WC predicts that CaBi3 (Pm-3m) (remark: doubtful) has a density of states within about 0.2 eV of the Fermi level of 0.456 states/eV per atom and a mean Fermi velocity of 9.690 10⁵ m/s. Experimentally, unstrained MnF2 (rutile, P42/mnm) has an ordered moment of 5 μB (for Mn). PBE+U gives rutile MnF2 (P42/mnm) (+2.4% biaxial strain in the (001) plane) (remark: not the ground state) a largest spin moment on one atom of 4.511 μB. DFT-LDA predicts that ZnSnO2 (P4/nmm) has a volume of 14 Å³ per atom. HSE06@PBE predicts that Zr3Ge3N8 (R3) has a theoretical band gap of 2.2 eV. revPBE predicts that GaFe3O6 (R3) (cell parameters taken from InFe3O6) has a theoretical band gap of 0.6 eV. r2SCAN+D3(BJ) predicts that BaScO2I (Cmcm) has an electron effective mass of 0.63 electron masses. PW91 predicts that TaReS4 (P-6m2) has a density of states within about 0.2 eV of the Fermi level of 0.655 states/eV per atom, a spin polarisation near the Fermi level of 12.91 % and a largest spin moment on one atom of 0.311 μB. PBE0@PBE predicts that YAlO3 (Imma) has a theoretical smallest direct gap of 7.029 eV. DFT (PBE) predicts that Al2PSb (R3m) has a hole mass (harmonic mean over directions) of 0.220 m_e. DFT (PBEsol) predicts that LiAgIn2Se4 (I-4) (remark: without LO-TO splitting) has a highest zone-center phonon of 334 cm⁻¹. SevenNet-l3i5 (machine-learned potential) gives Mg2CdZnS4 (P4/mmm) an elastic constant C44 of 38.66 GPa, a Poisson's ratio (Hill average) of 0.300, a longitudinal speed of sound in a polycrystal of 5.538 km/s, a transverse speed of sound in a polycrystal of 2.963 km/s and an elastic Debye temperature of 372.1 K. HSEsol gives Sc2GaAlSe6 (Cm) a theoretical band gap of 0.9 eV. PBE+U predicts that GdCo3Ge2 (P-62m) has a formation energy of -0.4 eV per atom. PBE+D3(BJ) predicts that Ga2TeSe (P-6m2) (-1.2% biaxial strain in the (0001) plane) has a strain normal to the (0001) plane of 0.832 %. rev-vdW-DF2 predicts that TaWTe4 (P-6m2) (-3% biaxial strain parallel to (0001), zero out-of-plane strain) has a mean distance to the nearest neighbour of 2.751 Å, a shortest distance from W to its first shell of neighbours of 2.729 Å and a longest distance from W to its first shell of neighbours of 2.729 Å. When MgSiN2 (Pna21) is measured, the band gap is 5.6 eV (X-ray emission and absorption). DFT (PBE) predicts that MgSiN2 (P-6m2) (remark: doubtful: the gap is so narrow that the bands may be crossed or inverted) has a theoretical band gap of 0.1 eV.